Task: estimate the rev-vdW-DF2 result for a nanosheet of NiSnBr6 (R3, #146) (2-layer slab).
Answer: CBM depth below vacuum 5.47 eV

Q: What does DFT-PBEsol give for the (100) face of In3PAs2 (Imm2, #44) (film 8.5 angstroms in thickness)?
A: The CBM depth below vacuum is 4.03 eV.

Q: What does DFT-HSE06 give for the (11-20) face of Sn2SSe (R-3m, #166) (film 8.3 angstroms in thickness)?
A: The CBM depth below vacuum is 3.61 eV.

Task: estimate the PBE+D3(BJ) result for a nanosheet of Sn3Se5S (remark: doubtful).
Answer: CBM depth below vacuum 4.91 eV

Task: estimate the DFT-PBE result for the (11-20) surface of wurtzite InP (P63mc) (8.4 Å film).
Answer: CBM depth below vacuum 3.96 eV
As measured, InP (F-43m) has an electron affinity of 4.35 eV.

Q: What does DFT-PBEsol give for a (001) slab of aluminium nitride (t ≈ 10 Å, outermost Al atoms replaced with Sc)?
A: The CBM depth below vacuum is 2.20 eV.

Q: What does PBE+D3(BJ) give for a sheet of Bi3SbTe6 (Pm) (1 layer)?
A: The CBM depth below vacuum is 4.28 eV.

Task: estimate the DFT-r2SCAN result for a nanosheet of boron nitride (P-6m2, #187) (3-layer slab).
Answer: CBM depth below vacuum 0.97 eV
In experiments on BN (cubic, F-43m), the electron affinity is -0.3 eV.